Task: estimate the PBE result for a (11-20)-oriented TaSiC2 surface [R3m] (4.8 Å slab).
Answer: γ_surf 1.87 J/m²

Q: What does PBEsol give for a (111)-oriented Au3Li surface [Pm-3m] (11.5 Å slab)?
A: The γ_surf is 1.03 J/m².

Task: estimate the PET-MAD-S 1.6 (machine-learned potential) result for a (11-20)-oriented Na2Li2TeSe surface [R3m] (7.1 Å slab).
Answer: γ_surf 0.32 J/m²

Q: What does r2SCAN give for a (010)-oriented Mo2CoS4 surface [C2/m] (8.0 Å slab)?
A: The γ_surf is 1.03 J/m².

Q: What does MACE-MPA-0 (machine-learned potential) give for a (110)-oriented L10 NiFe surface (10.5 Å slab)?
A: The γ_surf is 2.58 J/m².

Task: estimate the LDA result for a (11-20)-oriented ZrMoN2 surface [P-6m2] (7.4 Å slab) (remark: doubtful: it includes the strain energy of another functional's geometry).
Answer: γ_surf 2.66 J/m²

Task: estimate the EAM (force field) result for a (11-20)-oriented NiAg surface [P-6m2] (5.5 Å slab).
Answer: γ_surf 1.21 J/m²

Task: estimate the PET-OMat-S (machine-learned potential) result for a (100)-oriented Ca2Pd2Ge surface [Fdd2] (7.4 Å slab).
Answer: γ_surf 0.98 J/m²

Q: What does RPBE give for a (11-20)-oriented InAlO3 surface [R3c] (10.4 Å slab) (remark: doubtful: it includes the strain energy of another functional's geometry)?
A: The γ_surf is 0.94 J/m².

Task: estimate the PW91 result for a (010)-oriented TiIrO4 surface [P21/c] (9.2 Å slab) (remark: doubtful: it includes the strain energy of another functional's geometry).
Answer: γ_surf 1.41 J/m²

Task: estimate the r2SCAN result for a (11-20)-oriented NaCu4Sb2 surface [R-3m] (10.7 Å slab) (remark: doubtful: it includes the strain energy of another functional's geometry).
Answer: γ_surf 0.70 J/m²

Q: What does optB86b-vdW give for a (11-20)-oriented WSiC2 surface [P3m1] (7.7 Å slab) (remark: doubtful: it includes the strain energy of another functional's geometry)?
A: The γ_surf is 2.38 J/m².

Q: What does r2SCAN give for the (11-20) surface of In2GaAs3 [P3m1] (6.4 Å film)?
A: The γ_surf is 0.61 J/m².

Q: What does MACE-MPA-0 (machine-learned potential) give for a (100)-oriented InGaSeTe surface [C2] (4.2 Å slab)?
A: The γ_surf is 0.15 J/m².

Task: estimate the r2SCAN+rVV10 result for a (001)-oriented CaAg surface [Cmcm] (11.7 Å slab) (remark: doubtful: it includes the strain energy of another functional's geometry).
Answer: γ_surf 0.85 J/m²

Q: What does RPBE give for a (010)-oriented Ta3CN2 surface [Amm2] (13.8 Å slab) (remark: doubtful: it includes the strain energy of another functional's geometry)?
A: The γ_surf is 2.95 J/m².